Computed values

r2SCAN+rVV10 run on B4Ni(01-12) [R-3m], spin polarisation off finished: vacuum work function = 5.11 eV
HSE06 run on Ba6PtTi5O18 [P3m1] finished: net magnetic moment μ = 0.00 Bohr magnetons per atom